First-principles data

When Sc2CoP [Amm2] is calculated with r2SCAN, the average net Bader charge per Sc atom is 1.53 e, the average net Bader charge per Co atom is -1.32 e and the average net Bader charge per P atom is -1.73 e.

When Sc4HfAs5 [Immm, orthorhombic] is calculated with r2SCAN, the interband ε_2 at 0.5 eV is 15, the interband ε_2 at 0.75 eV is 6.9, the interband ε_2 at 1 eV is 7.8, the interband ε_2 at 1.25 eV is 9.1, the interband ε_2 at 1.5 eV is 9.4 and the interband ε_2 at 2 eV is 11.

When Ce2H2ICl3 [P3m1, trigonal] is calculated with r2SCAN+rVV10, the size of the spin moment per cerium atom with spin-orbit interaction included is 0.92 μB and the net spin moment with SOC is 1.98 μB per formula unit.

When La2Rh3Al5 [Ibam, orthorhombic] is calculated with r2SCAN, the CIE 1976 lightness is 74, the a* coordinate in CIELAB color space is 4, the CIE b* is 1 and the CIELAB chroma is 4.